Calculated properties

We ran DFT (PBE) on body-centered tetragonal zinc oxide (+1% biaxial strain in (001), no Poisson relaxation) and found that its lowest zone-center optical phonon frequency (negative if imaginary) is 63.86 1/cm. When zinc-blende SiGe (uniaxially strained by +2% along [111], zero transverse strain) is calculated with Tersoff (force field), the lowest zone-center optical phonon frequency (negative if imaginary) is 427.3 1/cm. We ran SevenNet-0+D3(BJ) (machine-learned potential) on LaScY₂O₆ (space group R3) and found that its lowest zone-center optical phonon frequency (negative if imaginary) is 124.3 1/cm. When MgZnAsF (space group P3m1) (under 2 GPa) is calculated with SevenNet-0 (machine-learned potential), the lowest zone-center optical phonon frequency (negative if imaginary) is -82.52 1/cm. When HgCd₂SeTe₂ (space group I-4m2) is calculated with PBEsol+D3(BJ), the lowest zone-center optical phonon frequency (negative if imaginary) is 21.41 1/cm. When Zn3AsSb (space group Pm-3m) is calculated with SevenNet-0 (machine-learned potential), the lowest zone-center optical phonon frequency (negative if imaginary) is -125.9 1/cm. When Sb₂Se₂Te (space group R3m) is calculated with PBE+D3(BJ), the lowest zone-center optical phonon frequency (negative if imaginary) is 51.00 1/cm. We ran DFT (PBE) on HfSi₂O₆ (space group C222) and found that its lowest zone-center optical phonon frequency (negative if imaginary) is -59.02 1/cm.